{"formula": "Ta5WCo4", "sg": "P4/mmm, #123", "xc": "PBEsol", "bulk modulus [GPa]": 246}